According to PET-OMat-S (machine-learned potential), In2Al4PAs5 (P3m1) ([1-100]–[11-20] shear strain: +1.8%) has a total energy per atom referenced to zero strain of 0.485 meV/atom and a σ_shear of 0.409 GPa.

According to GFN1-xTB (tight binding), Si3Ge2Sn (Imm2) (uniaxial [100] strain of -2.4%) has a total energy per atom referenced to zero strain of 3.946 meV/atom and a tension-positive uniaxial stress of -2.179 GPa.

At the PET-MAD-S 1.6+D3(BJ) (machine-learned potential) level, α-CaF2 ((001) plane strained biaxially by +0.5%) shows a total energy per atom referenced to zero strain of 0.300 meV/atom and an average in-plane stress (tensile positive) of 0.750 GPa.

At the GFN1-xTB (tight binding) level, ordered Ge0.5Si2.5N4 (Pm) ((001) plane strained biaxially by +2%) shows a total energy per atom referenced to zero strain of 8.978 meV/atom and an average in-plane stress (tensile positive) of 6.151 GPa.

According to PBE+D3, Al4P2AsSb (Pmm2) (+2% uniaxial strain along [010], other dimensions held) has a total energy per atom referenced to zero strain of 3.797 meV/atom and a tension-positive uniaxial stress of 2.574 GPa.

At the LDA level, Ga3AsSb2 (I-4m2) ((001) plane strained biaxially by -3%) (remark: doubtful) shows a total energy per atom referenced to zero strain of 15.62 meV/atom.

According to AM05, ordered NbAs0.5P0.5 (Imm2) (+2% biaxial strain in (001), no Poisson relaxation) has a total energy per atom referenced to zero strain of 18.27 meV/atom and an average in-plane stress (tensile positive) of 8.720 GPa.

At the SevenNet-0+D3(BJ) (machine-learned potential) level, ordered Ga0.625Al0.375Se0.75S0.25 (P3m1) (+2% biaxial strain in (0001), no Poisson relaxation) shows a total energy per atom referenced to zero strain of 5.707 meV/atom and an average in-plane stress (tensile positive) of 1.871 GPa.